Calculated properties

When pivalic acid adsorbed on amorphous HfO2 surface bearing 6.7 OH groups per nm² (simulation cell cross-section 1.19 nm²) is calculated with r2SCAN+rVV10 (remark: not checked against measurements; one patch of a glass that a learned potential made), the molecular adsorption energy (negative if bound) is -1.57 eV. We ran HSE06 on r2SCAN geometries on an O atom (bonded to 1 In, 1 Ga and 2 Zn; 4.00 Å from the defect) at interstitial H (charge -1; as a hydroxyl; nearest metals Zn at 2.2 Å, Zn at 2.3 Å, In at 2.5 Å, In at 2.6 Å and In at 2.7 Å) in amorphous InGaZnO4 (cooled at 270 K/ps) (remark: such values missed their lab check; a learned potential made the glass; metals trap two of the electrons, and in HSE06 such forms are almost never as stable as charge +1; includes a lasting rearrangement of the glass) and found that its NQCC C_Q for ¹⁷O is 2.11 MHz. When polar orthorhombic (Pca21) ZrO2 with S on 3.12% of the anion sites (mechanically free, Zr32O62S2 cell, monodomain, long axis as 1, polarization as 3, sign of P taken from the fluorite reference) is calculated with LDA (remark: not checked against measurements), the d33 is -4.3 pm/V, the d31 is 0.1 pm/V, the d32 is -3.2 pm/V, the d15 is -1.9 pm/V, the d24 is 9.7 pm/V and the effective d33,f of a film clamped by its substrate, along c is -5.51 pm/V. When the reactant complex of the gas-phase ligand exchange Rh(CH2CHCH2)(CO)2 + Zn(C2H5)2 → Rh(C2H5)(CO)2 + Zn(CH2CHCH2)(C2H5) (singlet) is calculated with PBE0-D3(BJ)//ωB97X-D3(BJ) (remark: not checked against measurements), the H(298 K) − ΣH(free reactants, 298 K) is -30.1 kJ/mol.